| compound | symmetry | method | remark | formation energy [eV/atom] |
|---|---|---|---|---|
| monoclinic GeSb2S2Te2 | Cm, No. 8 | LDA | doubtful: it includes the strain energy of another functional's geometry | -0.08 |